At the DFT-r2SCAN level, the recoil ejection of MoH from the surface of molybdenum (110) (clean starting surface, added hydrogen coverage 14.3 nm⁻²) (MoH with its shared ligands kicked outward normal to the surface, its Mo bonded to 10 surface Mo and 2 surface H atoms, its H atoms making 2 bonds to surface Mo, Mo 1.08 Å under the uppermost atom, 0.84 nm², 0 K) shows an average Mo–Mo bond distance to the substrate before the kick of 2.87 Å, a mean length of its Mo–H bonds with the surface prior to the kick of 2.01 Å, a mean length of its H–Mo bonds with the surface prior to the kick of 2.01 Å, a Mo-H bond distance internal to the group, pre-kick of 1.91 Å, a net Bader charge on the group before the kick of -0.05 e and a pre-kick Bader charge of the kicked Mo of 0.36 e.